r²SCAN+U gives VPrO$_3$ (P2$_1$/c) a Curie Weiss temperature without 4f moments of -53 K.
DFT-r2SCAN predicts that HfRuIr6 (P4/mmm) has an absorption of a small sphere in water (400 to 700 nm) of 9.5 μm²/μm³ and an absorption of a small sphere in water (700 to 1350 nm) of 2.9 μm²/μm³.
r²SCAN+rVV10 gives Sr$_3$Ba$_3$Sb$_2$P$_4$ (P-62m) an electron density of states mass of 1.8 m_e, an effective density of conduction states at 300 K of 6.1e+19 per cm³, a distance to the next conduction band of 0.00 eV, a hole mass of 0.75 m_e, a hole density of states mass of 1.2 m_e and an effective density of valence states at 300 K of 3.3e+19 per cm³.
r²SCAN+rVV10 gives Ra$_3$NBr$_3$ (C2/m) a mean Bader charge (Ra) of 1.47 e, a mean Bader charge (N) of -1.89 e and a mean Bader charge (Br) of -0.84 e.
r²SCAN shifted to the HSE06 gap gives LuO$_3$H$_3$ (R-3) a refractive index at long wavelengths of 1.65, an electronic permittivity of 2.73, a refractive index at 589 nm of 1.67, a birefringence at long wavelengths of 0.002, a birefringence at 589 nm of 0.002 and a Abbe number of 68.
DFT-r2SCAN predicts that Ti$_2$ZnCaO$_6$ (C2/c) has an elastic constant (C44) of 40.4 GPa, an elastic constant (C55) of 45.9 GPa, an elastic constant (C66) of 30.3 GPa, an elastic constant (C15) of -21.5 GPa, an elastic constant (C25) of 2.8 GPa and an elastic constant (C35) of 8.8 GPa.
DFT-r2SCAN gives Ag$_3$Ti$_2$ (P4/nmm) an electrons per atom (filled shells, Ti 3d) of 2.9, a band centre from the Fermi level (filled shells, Ti 3d) of -1.42 eV, an electrons per atom (filled shells, Ag 4d) of 9.7 and a band centre from the Fermi level (filled shells, Ag 4d) of -5.39 eV.
DFT-r2SCAN predicts that Nb12PtZn3 (Pmmm) has a nearest neighbours (Nb–Nb) of 2.50 Å, a nearest neighbours (Nb–Pt) of 2.86 Å and a nearest neighbours (Nb–Zn) of 2.87 Å.
DFT-r2SCAN gives PtTlKF$_6$ (P-31c) an electron effective mass of 3.40 m_e.
DFT-r2SCAN predicts that Mg$_5$YCa$_2$ (I4/mmm) has an interband ε2 (0.5 eV) of 60, an interband ε2 (0.75 eV) of 36, an interband ε2 (1 eV) of 31, an interband ε2 (1.25 eV) of 24, an interband ε2 (1.5 eV) of 21 and an interband ε2 (2 eV) of 14.
DFT-r2SCAN gives D8m W$_5$Si$_3$ a wavelength (dip in reflectance) of 510 nm and a reflectance (dip in reflectance) of 48 %.
DFT-HSE06 predicts that sodalite-type WAl$_6$Sr$_4$O$_{16}$ (I-43m) has a computed least direct gap of 5.22 eV, a computed band gap with spin-orbit coupling of 5.22 eV and a computed least direct gap with spin-orbit coupling of 5.22 eV.